DFT results

- monoclinic S2Se2VW in Pm, #6, neutral native sulfur interstitial (S_i), 24-atom simulation cell: r2SCAN+D3(BJ) max. displacement of host atoms 1.423 Å
- rhombohedral BaMoO3 in R-3m, #166: HSE06 highest spin moment of any atom 1.181 Bohr magnetons
- orthorhombic BaS3Te(001) in Pnma, #62, film 22.0 angstroms in thickness: HISS ionisation energy 5.6 eV
- trigonal Ba2H2S in P-3m1, #164: PET-OMAD-S (machine-learned potential) formation energy per atom -1.1 eV/atom
- M-type O4TaTb(010), film 5.5 angstroms in thickness: HSE12 electron affinity χ 2.3 eV
- rhombohedral AuMg3Zn8 in R3m, #160, gallium at the zinc position (GaZn) (site 2 of 4), Ga doping level: 3.12%: LDA electronic density of states near the Fermi level (within about 0.4 eV) 0.272 states/eV per atom
- orthorhombic AgAsLi2S2Se2 in Fmm2, #42: PET-MAD-S 1.6 (machine-learned potential) speed of sound (shear waves, polycrystal) 1.877 km/s, Debye characteristic temperature from elastic data 222.3 K
- monoclinic Ag2PRbS2Se2 in C2, #5, neutral sulfur vacancy defect (VS), 32-atom simulation cell: HSE06 calculated maximum gap around the Fermi energy 1.928 eV, calculated ε(lowest unoccupied) − ε(highest occupied) 1.928 eV
- monoclinic C7Hf4NbTa2 in C2/m, #12: SCAN electronic density of states near the Fermi level (within about 0.4 eV) 0.243 states/eV per atom
- hexagonal GaSc3 in P6_3/mmc, #194: MS0 calculated energy band gap 0.0 eV
- Ba3Sr in Cmcm: r²SCAN unit-cell parameter a 9.993 Å, b-axis length 14.12 Å, c lattice constant 7.090 Å, theoretical density 3.317 g/cm^3, avg. NN distance rNN 4.309 Å, separation of the closest pair of atoms 4.307 Å
- monoclinic CuIr(100) in C2/m, #12, film 10.7 angstroms in thickness: mTASK electronic density of states near the Fermi level (within about 0.2 eV) 1.115 states/eV per atom